DFT results

LDA on r2SCAN geometries gives slip by 1/3[1-100] on the (0001) plane in silicon carbide [No. 186] (6H glide set, stretched 3% along the plane normal, with the work term of the constant normal stress included) (remark: not checked against measurements) a γus (normal relaxation only) of 2857 mJ/m² and a γ-surface energy at the full slip vector, atoms relaxed only perpendicular to the slip plane of 2.8 mJ/m².
r2SCAN meta-GGA gives slip by 1/3[1-100] on the (0001) plane in indium nitride [No. 186] (glide set, free-electron concentration of 2×10²⁰ cm⁻³) (remark: not checked against measurements) a γus (normal relaxation only) of 1452 mJ/m², a position of the unstable stacking fault as a fraction of the slip vector (normal relaxation only) of 0.5, a peak restoring shear stress from the GSFE curve, normal-only relaxation of 22.69 GPa and a γ-surface energy at the full slip vector, atoms relaxed only perpendicular to the slip plane of 82.1 mJ/m².
HSE06 on r2SCAN geometries predicts that slip by 1/2[1-10] on (111) in Ge [Fd-3m] (in the shuffle set, under 3% compressive strain along the plane's normal, counting the work against that constant stress) (remark: not checked against measurements) has a γus (normal relaxation only) of 1637 mJ/m².
LDA on r2SCAN geometries gives slip by 1/2[1-10] on the (111) plane in boron nitride [No. 216] (shuffle set, εxx = εyy = +2% with x and y in the slip plane) (remark: not checked against measurements) an unstable stacking-fault energy, also relaxed sideways of 6847 mJ/m².
LDA on r2SCAN geometries gives slip by 1/2[1-10] on the (111) plane in indium phosphide [No. 216] (shuffle set, free-hole concentration of 10×10²⁰ cm⁻³) (remark: not checked against measurements) an unstable stacking-fault energy, also relaxed sideways of 799 mJ/m².
RPBE on r2SCAN geometries predicts that slip by 1/2[1-10] on (110) in HfN [Fm-3m] (under 2% compressive biaxial strain in the plane) (remark: not checked against measurements) has a γus (normal relaxation only) of 1169 mJ/m².
HSE06 on r2SCAN geometries predicts that slip by 1/3[-12-10] on (10-10) in AlN [P63mc] (between atomic planes 0.90 Å apart, between its closer planes) (remark: not checked against measurements) has a γus (normal relaxation only) of 4291 mJ/m².
r2SCAN meta-GGA predicts that slip by 1/6[11-2] on the (111) plane in aluminum arsenide [No. 216] (glide set, 3% compressive strain normal to the slip plane, including the work done against the constant normal stress) (remark: not checked against measurements) has a γus (normal relaxation only) of 1463 mJ/m², a position of the unstable stacking fault as a fraction of the slip vector (normal relaxation only) of 0.5, a peak restoring shear stress from the GSFE curve, normal-only relaxation of 20.50 GPa and a γ-surface energy at the full slip vector, atoms relaxed only perpendicular to the slip plane of 40.2 mJ/m².